Calculated properties

With GGA-PBEsol, we obtain for a carbon-for-nitrogen substitution (C<sub>N</sub>) (site 5 of 6) in Zn<sub>3</sub>Al<sub>2</sub>Zr<sub>3</sub>N<sub>8</sub> (Cm) (1 in 16) (remark: doubtful) an energy of substitution of 3.66 eV.
With PET-MAD-S 1.6 (machine-learned potential), we obtain for a niobium-for-scandium substitution (Nb<sub>Sc</sub>) (next to 4 In and 8 Sc) in ordered Sc<sub>3</sub>In<sub>0.5</sub>Ga<sub>0.5</sub> (P4/mmm) (1 in 24) an energy of substitution of 0.69 eV.
Calculations on a selenium-for-sulfur substitution (Se<sub>S</sub>) (site 3 of 3) in Pt<sub>2</sub>S<sub>3</sub> (platinum sesquisulfide) (C2/m) (1 in 18) with r2SCAN+D3(BJ) yield an energy of substitution of 0.18 eV.
With r²SCAN, we obtain for Nb substituting for Hf in SrHfO3 (R-3c) (1 in 6) (remark: doubtful) an energy of substitution of 3.20 eV.
With HSE, we obtain for a selenium-for-sulfur substitution (Se<sub>S</sub>) in Ag<sub>4</sub>TeO<sub>4</sub>S (P2<sub>1</sub>3) (1 in 4) an energy of substitution of 3.30 eV.
Calculations on Ga substituting for Ge in Cs2GeF2Cl4 (I4/mmm) (1 in 4) with r²SCAN yield an energy of substitution of 0.94 eV.
With r²SCAN, we obtain for a strontium-for-cesium substitution (Sr<sub>Cs</sub>) in CsMg<sub>2</sub>Zn<sub>2</sub>As<sub>3</sub> (P-4m2) (1 in 4) an energy of substitution of 0.57 eV.
Calculations on a strontium-for-yttrium substitution (Sr<sub>Y</sub>) in Y<sub>2</sub>ZrRh<sub>3</sub> (P-3m1) (1 in 12) with rVV10 (remark: doubtful: it includes the strain energy of another functional's geometry) yield an energy of substitution of 1.43 eV.